When interstitial H near the interface of SiO2 on the polar faces of 4H-SiC (model 3) (5.0 Å into the amorphous SiO2 from interface 1, the Si face, (0001), of 4H-SiC against SiO2, bonded to 1 O at charge +1, bonded to 1 Si at charge -1) is calculated with HISS (remark: one site in one model; the same calculation in HSE06 missed its lab check), the transition level above valence band of 4H-SiC (+1/-1) is 2.41 eV.